| Compound | Space group | Case | Functional | Remark | Result |
|---|---|---|---|---|---|
| Sc₆Se₅S | C2/m, No. 12 | Sc_Se (q = 0) (site 2 of 3), 36-atom cell, from the pure elements | HSE06 | doubtful: it includes the strain energy of another functional's geometry | E_form 6.81 eV |
| Sr₂SnSb₂ | Cmc2₁, No. 36 | - | r²SCAN | - | formation energy from the elements -0.89 eV atom⁻¹ |
| CrFeRh14 | P4/mmm | neutral Fe-on-Rh antisite (site 2 of 5), 32-atom cell | PBEsol | - | N(E) within ~0.4 eV of EF 1.202 states/eV per atom; spin polarization P close to the Fermi level 9.16 %; total spin magnetic moment of the cell 10.56 μB; maximum site-projected spin moment 2.936 μB |
| Ta₂₄MoW₁₁ | Cm, No. 8 | - | r²SCAN+SOC | - | N(E) within ~0.4 eV of EF 0.940 states/eV per atom |
| CrIr₂Ru₃ | Amm2, No. 38 | - | v2-sregTM | - | N(E) within ~0.4 eV of EF 0.855 states/eV per atom |
| YScIn2N4 | C2/m | - | PET-OMAD-S (machine-learned potential) | - | bulk elastic modulus 173 GPa |
| CaPd₃Au₂ | R3̄m, No. 166 | (0001) facet, 14.0 Å film | AM05 | - | E_vac − EF 3.32 eV |
| TiNbSn4 | I4/mcm | neutral Sn vacancy, 24-atom cell, from the pure elements | PET-OMAD-S (machine-learned potential) | - | E_form 2.00 eV |
| Li₆Ac₂As₃P | Cm, No. 8 | - | PET-OMat-S (machine-learned potential) | - | polycrystalline shear modulus in the Voigt-Reuss-Hill approximation 35.83 GPa; aggregate Young's modulus Y (VRH) 86.33 GPa; max. Γ phonon freq. (computed cell) 399.2 1/cm; mixing energy relative to Li₃AcP₂ and Li₃AcAs₂ in the P3̄m1 structure 2.337 meV per atom; VRH Poisson's ratio 0.205; polycrystalline longitudinal sound velocity 4.330 km/s |
| W₂V₂S₇Se | P3m1, No. 156 | Cl_S (site 6 of 7), 1 in 21 | rVV10 | - | lattice parameter a 3.229 Å; unit-cell edge length c 24.76 Å; average distance from the impurity site to the 3 nearest atoms 2.447 Å; volumetric strain based on volume per atom 0.083 % |
| TaWCo₄ | P3̄m1, No. 164 | (101̄0) facet, 4.0 Å film | PBEsol | - | E_vac − EF 4.34 eV |
| MoRu₄Co | P6̄m2, No. 187 | - | r²SCAN+rVV10 | - | N(E) within ~0.2 eV of EF 0.883 states/eV per atom; spin polarization P close to the Fermi level -2.38 %; maximum site-projected spin moment 1.813 μB |
| LaY2In | I-4m2 | (100) surface, 9.5 Å film | PBEsol | - | E_vac − EF 3.16 eV |
| Ca4AlGa3As4O4 | Cm | - | LDA | doubtful: it includes the strain energy of another functional's geometry | mixing energy relative to CaAlAsO and CaGaAsO in the P63mc structure 0.757 meV per atom |
| MgSbSe₂Br | C2/m, No. 12 | (110) facet, 11.3 Å film | LDA | doubtful: it includes the strain energy of another functional's geometry | specific surface energy 0.40 J/m² |
| MnIr3Al2 | P-3m1 | Ga substituting for Al, 1 in 12 | r²SCAN | - | substitutional energy 1.10 eV |
| Ba₂CaCr₂O₆ | I4/mmm, No. 139 | - | PBEsol | - | theoretical energy gap between occupied and unoccupied states 0.000 eV |
| Ti2HgBr4 | C2/m | neutral Br vacancy (site 2 of 2), 28-atom cell | TPSSh | doubtful | theoretical largest Eg near the Fermi energy 0.610 eV; theoretical energy gap between occupied and unoccupied states 0.610 eV |
| MnFeAl | P4/nmm | - | LDA | - | magnetization M 0.54 μ_B/atom |
| Pd₃InSn | C2/m, No. 12 | (100) facet, 14.6 Å film | PBEsol | - | specific surface energy 1.05 J/m² |
| Nb6Mo5Pt | Immm | (001) surface, 13.5 Å film | PBEsol | - | E_vac − EF 4.68 eV |
| AuAg₅Zn₆ | C2/m, No. 12 | - | PET-MAD-S 1.6 (machine-learned potential) | doubtful | formation energy from the elements -0.08 eV atom⁻¹ |
| Hf5CuPb3 | P63/mcm | Ta substituting for Hf (8-fold site), 5% Ta | HSE06 | - | N(E) within ~0.4 eV of EF 0.587 states/eV per atom |
| KCaAs | P4/nmm, No. 129 | V_As (q = 0), 24-atom cell | r²SCAN | - | total spin magnetic moment of the cell 1 μB; maximum site-projected spin moment 0.037 μB |
| GeC | P3m1, No. 156 | B_Ge (site 5 of 5), 1 in 15 | r²SCAN | - | lattice parameter a 3.194 Å; unit-cell edge length c 13.09 Å; average distance from the impurity site to the 4 nearest atoms 1.758 Å; volumetric strain based on volume per atom -3.067 % |
| ZrSnS4 | Pmc21 | sheet, 1 layer | r²SCAN+D3(BJ) | - | conduction band minimum below the vacuum level 6.26 eV |
| LaNi2O4 | C2/c | Sr substituting for La, 1 in 4 | r²SCAN | - | lattice parameter a 8.223 Å; lattice parameter b 9.635 Å; unit-cell edge length c 5.847 Å; average distance from the impurity site to the 8 nearest atoms 2.589 Å; volumetric strain based on volume per atom 0.643 % |
| NaMnO₄ | P2₁/c, No. 14 | V_Mn (q = 0), 24-atom cell, from the pure elements | SCAN+rVV10 | doubtful: it includes the strain energy of another functional's geometry | E_form 6.63 eV |
| Co₂NiRu₅Ge₂Si₆ | P1, No. 1 | - | HSE06 | doubtful: it includes the strain energy of another functional's geometry | mixing energy relative to CoNi₃GeSi₃ and CoRu₃GeSi₃ in the R3 structure 28.09 meV per atom |
| Sr₅CaO₆ | C2/m, No. 12 | P_O (site 2 of 2), 1 in 24 | r²SCAN+D3(BJ) | - | total spin magnetic moment of the cell 1 μB; maximum site-projected spin moment 0.571 μB |
| Li₄Ca₃Si₂N₆ | C2/m, No. 12 | P_N (4-fold site), 1 in 12 | SevenNet-l3i5 (machine-learned potential) | - | substitutional energy 1.44 eV |
| FeNi₅Ga₂ | I4/mmm, No. 139 | - | PBEsol | - | cell volume per atom 11.2 Å3/atom |